When BiIrS (P2₁3) ([001] axis strained uniaxially by -3.6%) is calculated with HSE06 (remark: doubtful), the hole eff. mass (directional harmonic avg.) is 0.360 m₀.
When BaAl2O4 (P6322) (+1.2% biaxial strain in the (0001) plane) is calculated with PBEsol (remark: doubtful), the hole eff. mass (directional harmonic avg.) is 2.922 m₀.
We ran LDA on C₁₆H₄F₆P₂O₂ (P1̄) (remark: doubtful) and found that its hole eff. mass (directional harmonic avg.) is 2.775 m₀.
When LaH2Br (R-3m) is calculated with rev-vdW-DF2, the hole eff. mass (directional harmonic avg.) is 0.606 m₀.